DFT results

F at the Ir(111)/TiN(111) coincidence interface with Ti-terminated TiN, area per solute 1.02 nm², supercell with 16:13 surface cells, rotation angle 13.9°, in-plane strains in TiN of 0.8% and 0.8% by RPBE (remark: not checked against measurements; an idealized interface, with no sites tried inside the TiN) → segregation energy from a substitutional site in bulk Ir (negative if bound) (most stable site) -2.64 eV
F at the Ir/TaN coincidence phase boundary, (111) plane of Ir against the Ta-terminated (0001) plane of WC-type TaN, substituting for Ir 0.5 Å from the interface plane, towards the TaN, one solute atom per 1.02 nm², matched at 16:13 surface cells, rotated by 13.9°, TaN strained by 2.7% and 2.7% by DFT (r2SCAN) (remark: not checked against measurements; an idealized interface, with no sites tried inside the TaN; the solute relaxes over 1 Å off that site) → segregation energy from a substitutional site in bulk Ir (negative if bound) -2.71 eV
Th at the Ir(111)/Ti(0001) coincidence interface, area per solute 1.02 nm², surface cell ratio 16:13, relative rotation 13.9°, residual Ti strain 2.7% / 2.7% by DFT (r2SCAN) (remark: not checked against measurements; an idealized interface, with no sites tried inside the Ti; the interface's composition is only metastable; a lower structure may exist) → segregation energy from a substitutional site in bulk Ir (negative if bound) (most stable site) -0.90 eV
oxygen at the coherent Ir(111)//Ru(0001) interphase boundary, substituting for Ir on the interface plane, one solute atom per 0.77 nm², matched at 1:1 surface cells, rotated by 0°, Ru strained by 0.5% and 0.5% by DFT (r2SCAN) (remark: not checked against measurements; an idealized interface, with no sites tried inside the Ru; the solute relaxes over 1 Å off that site) → segregation energy from a substitutional site in bulk Ir (negative if bound) -0.71 eV
S segregant at the Al-terminated Ir(111)/α-Al2O3(0001) coincidence interface, solute replacing the most open Ir atom, one per 0.77 nm², 3:1 surface-cell coincidence, 30° rotation, strain on Al2O3 -1.1% and -1.1% by DFT (r2SCAN) (remark: not checked against measurements; an idealized interface, with no sites tried inside the Al2O3; the cell's two interfaces act on each other across the thin layer) → segregation energy from a substitutional site in bulk Ir (negative if bound) -1.48 eV
Th at the Ir Σ11 (113) symmetric tilt GB with [1-10] tilt axis (fcc), area per solute atom of 0.86 nm² by DFT (PBEsol) (remark: the same calculation in r2SCAN missed its lab check) → segregation energy from a substitutional site in bulk Ir (negative if bound) (most stable site) -1.17 eV
O at the coincidence heterointerface of Ir(111) on Si-terminated 3C-SiC(111), area per solute 0.77 nm², supercell with 4:3 surface cells, rotation angle 30°, in-plane strains in SiC of 1.9% and 1.9% by DFT (r2SCAN) (remark: not checked against measurements; an idealized interface, with no sites tried inside the SiC) → segregation energy from a substitutional site in bulk Ir (negative if bound) (most stable site) -2.44 eV
Mn at the Ir(111)/β-Si3N4(0001) coincidence interface, area per solute 1.60 nm², supercell with 25:3 surface cells, rotation angle 30°, in-plane strains in Si3N4 of 3.2% and 3.2% by RPBE (remark: not checked against measurements; an idealized interface, with no sites tried inside the Si3N4) → segregation energy from a substitutional site in bulk Ir (negative if bound) (most stable site) -0.37 eV
cobalt at the coincidence-lattice interface of iridium (111) with the oxygen-terminated (0001) face of α-quartz SiO2, area per solute 0.83 nm², supercell with 13:4 surface cells, rotation angle 13.9°, in-plane strains in SiO2 of -0.4% and -0.4% by DFT (PBEsol) (remark: not checked against measurements; an idealized interface, with no sites tried inside the SiO2; the partner has distorted) → segregation energy from a substitutional site in bulk Ir (negative if bound) (most stable site) -0.18 eV
F at the coincidence interface of Ir(111) with two sheets of graphene, one solute atom per 0.83 nm², matched at 13:16 surface cells, rotated by 13.9°, graphene strained by -0.5% and -0.5% by rev-vdW-DF2 (remark: not checked against measurements; an idealized interface, with no sites tried inside the graphene) → segregation energy from a substitutional site in bulk Ir (negative if bound) (most stable site) -3.41 eV